{"compound": "ordered CuInS₀.₅Te₁.₅", "space_group": "No. 5", "method": "r2SCAN meta-GGA", "formation energy [eV/atom]": -0.42}
{"compound": "Al₂Ti₂Zr", "space_group": "No. 127", "method": "DFT-LDA", "remark": "doubtful: it includes the strain energy of another functional's geometry", "formation energy [eV/atom]": -0.31}
{"compound": "ZrScGe", "space_group": "No. 129", "method": "r2SCAN+D3(BJ)-ATM", "formation energy [eV/atom]": -0.78}
{"compound": "Al₃RhNi", "space_group": "No. 63", "method": "DFT-LDA", "remark": "doubtful: it includes the strain energy of another functional's geometry", "formation energy [eV/atom]": -0.70}
{"compound": "HgAg₂GeS₂Te₂", "space_group": "No. 42", "method": "BEEF-vdW", "formation energy [eV/atom]": -0.13}
{"compound": "LiCs₂OCl", "space_group": "No. 123", "method": "MS0", "formation energy [eV/atom]": -1.65}
{"compound": "LiHfSc₂", "space_group": "No. 123", "method": "OFR2", "formation energy [eV/atom]": 0.08}
{"compound": "ZnBeMg₂S₄", "space_group": "No. 160", "method": "r2SCAN meta-GGA", "formation energy [eV/atom]": -1.32}
{"compound": "CrCu3", "space_group": "Fm-3m", "method": "MACE-MPA-0 (machine-learned potential)", "remark": "not the ground state", "formation energy [eV/atom]": 0.24}
{"compound": "SnHf₃C", "space_group": "No. 221", "method": "GGA-PBEsol", "formation energy [eV/atom]": -0.51}
{"compound": "SnPd", "space_group": "No. 63", "method": "DFT-LDA", "formation energy [eV/atom]": -0.48}
{"compound": "V4AuAlC2", "space_group": "P-6m2", "method": "PET-OMat-S (machine-learned potential)", "formation energy [eV/atom]": -0.48}
{"compound": "PtRuMoW", "space_group": "No. 47", "method": "PET-OMAD-S (machine-learned potential)", "formation energy [eV/atom]": -0.17}
{"compound": "TiV3", "space_group": "P4/nmm", "method": "HSE06 hybrid DFT", "formation energy [eV/atom]": 0.05}
{"compound": "GaCuY₂", "space_group": "No. 225", "method": "WC", "remark": "doubtful: it includes the strain energy of another functional's geometry", "formation energy [eV/atom]": -0.44}
{"compound": "Na3LiH4S4", "space_group": "P1", "method": "GGA-PBEsol", "formation energy [eV/atom]": -0.72}
{"compound": "PtRhMoW", "space_group": "No. 47", "method": "HSE06 hybrid DFT", "formation energy [eV/atom]": -0.28}
{"compound": "Y₃InSc₂N₆", "space_group": "No. 164", "method": "GAM", "formation energy [eV/atom]": -0.83}
{"compound": "Ba₂BN₂H", "space_group": "No. 166", "method": "GGA-PBEsol", "formation energy [eV/atom]": -0.91}
{"compound": "Ir₂Mo", "space_group": "No. 63", "method": "SCAN", "remark": "doubtful: it includes the strain energy of another functional's geometry", "formation energy [eV/atom]": -0.37}
{"compound": "Ti₂HfGeC₄", "space_group": "No. 156", "method": "RPA@r2SCAN", "formation energy [eV/atom]": -0.07}
{"compound": "ZnSiAsSb", "space_group": "No. 9", "method": "r2SCAN+SOC", "remark": "doubtful: it includes the strain energy of another functional's geometry", "formation energy [eV/atom]": -0.13}
{"compound": "Ca3CdRu2Zn6", "space_group": "R3m", "method": "r2SCAN meta-GGA", "formation energy [eV/atom]": -0.24}
{"compound": "Ni₂Fe₂PdCr", "space_group": "No. 44", "method": "AM05", "remark": "not the ground state; doubtful: it includes the strain energy of another functional's geometry", "formation energy [eV/atom]": 0.23}
{"compound": "La2SrSnO6", "space_group": "R-3", "method": "DFT-LDA", "formation energy [eV/atom]": -3.10}
{"compound": "Ti3Co2PtGe3", "space_group": "R32", "method": "RPA@PBEsol", "remark": "doubtful: it includes the strain energy of another functional's geometry", "formation energy [eV/atom]": -0.59}
{"compound": "MoSnS2Se2", "space_group": "Pm", "method": "r2SCAN meta-GGA", "remark": "doubtful: it includes the strain energy of another functional's geometry", "formation energy [eV/atom]": -0.45}
{"compound": "ScBi₃S₃Te₃", "space_group": "No. 6", "method": "PET-OMat-S+D3(BJ) (machine-learned potential)", "formation energy [eV/atom]": -0.69}
{"compound": "Al₂GaIn₃As₆", "space_group": "No. 156", "method": "MS-B86bl", "remark": "doubtful: it includes the strain energy of another functional's geometry", "formation energy [eV/atom]": -0.33}
{"compound": "SnLaAl", "space_group": "No. 194", "method": "SevenNet-0 (machine-learned potential)", "formation energy [eV/atom]": -0.61}
{"compound": "LaP2O4I", "space_group": "P4/mmm", "method": "HSE06 hybrid DFT", "formation energy [eV/atom]": -1.34}
{"compound": "BeNa₄As₂", "space_group": "No. 166", "method": "r2SCAN meta-GGA", "formation energy [eV/atom]": -0.53}